Calculated properties

Formula & Symmetry & System & Method & Remark & Result \\
\hline
MgFeIr2 & Fm-3m & (110) surface, 8.5 Å film & HSE06 & - & density of states within about 0.2 eV of the Fermi level 0.413 states/eV per atom; spin polarisation near the Fermi level -13.59 %; largest spin moment on one atom 3.679 μB \\
K1 N1 O2(010) surface & P2$_1$/c & film thickness 4.8 Å & HSEsol & - & electron affinity 1.67 eV \\
Ba5 Sr4(100) surface & I4/mmm & film thickness 21.5 Å & r²SCAN & - & surface energy 0.35 J/m2 \\
Fe1 Ir2 Ni1(100) surface & I$\bar{4}$m2 & film thickness 7.3 Å & PBEsol+DMFT & - & largest lasting moment of a d shell in the paramagnet 2.632 μB; largest instantaneous moment of a d shell 2.832 μB \\
Ti2MoAu & Fm-3m & (110) surface, 11.1 Å film & r²SCAN+SOC & - & calculated band gap 0.00 eV \\
Au5 Cu2 Mn1 & Pbam & neutral Cu on the Au site (site 3 of 3), 32 atoms per supercell, pure elements as reference & MACE-MPA-0 (machine-learned potential) & - & formation energy 0.19 eV \\
Cu1 In3 La3 Pd2(10$\bar{1}$0) surface & P$\bar{6}$2m & film thickness 19.7 Å & HSE06 & doubtful: it includes the strain energy of another functional's geometry & surface energy 1.13 J/m2 \\
Au1 Pd8 Sn2(110) surface & C2/m & film thickness 7.8 Å & HSEsol & - & work function 4.66 eV \\